Simulation summary

A neutral Br vacancy defect (site 2 of 2) in orthorhombic K₂CsBr₃ (space group Immm, No. 71) (30-atom simulation cell, with respect to the elemental phases) was studied in SOGGA11 (remark: doubtful: it includes the strain energy of another functional's geometry), where its E_f equals 3.88 eV. A Bi-on-Co substitution in delafossite CoPdO₂ (space group R3̄m, No. 166) (14.3% Bi substitution) was studied in rVV10, where its density of electronic states g(E) within roughly 0.4 eV on either side of the Fermi level equals 0.402 states/eV per atom. hexagonal GaCuZr (space group P6̄m2, No. 187) was studied in DFT (PBEsol), where its stiffness matrix element C33 equals 187.8 GPa, its stiffness matrix element C44 equals 100.2 GPa, its Poisson's ratio (Hill) equals 0.248, its polycrystalline longitudinal elastic wave velocity vl equals 5.623 km/s, its polycrystalline shear wave velocity equals 3.256 km/s and its elastic-constant Debye temperature TD equals 425.7 K. a K2NiF4-type TiSr₂O₄(100) slab (7.7-Å-thick slab) was studied in MS-B86bl, where its ionization potential equals 3.72 eV. Within DFT (PBEsol), a Cd-on-In substitution in chalcopyrite InAgS₂ (space group I4̄2d, No. 122) (substitution level 1/8) is found to have a substitution energy of 0.86 eV. Within r2SCAN meta-GGA, a tetragonal Pt₂YMg₄(001) slab (space group P4₂/mnm, No. 136) (8.9-Å-thick slab) is found to have a surface energy per unit area of 1.13 J m-2. Within r²SCAN+rVV10, monoclinic In₃ScY₂Se₆ (space group C2/m, No. 12) (remark: doubtful) is found to have a conduction-band effective mass of 1.44 m_0. rhombohedral Ga₂Fe₃ (space group R3̄m, No. 166) was studied in r2SCAN meta-GGA, where its magnetic moment per atom equals 1.43 μ_B/atom.